We ran DFT (r2SCAN) on CaScFe2Si2C (space group Cm) and found that its nearest neighbours (Fe–C) is 1.77 Å, its nearest neighbours (Fe–Si) is 2.26 Å, its nearest neighbours (Sc–C) is 2.42 Å and its nearest neighbours (Ca–C) is 2.61 Å. When NaGa2UI8 (space group P2/m) is calculated with r²SCAN+U, the mean Bader basin volume (Na) is 10.4 Å³, the mean Bader basin volume (Ga) is 20.8 Å³, the mean Bader basin volume (U) is 22.5 Å³ and the mean Bader basin volume (I) is 50.4 Å³.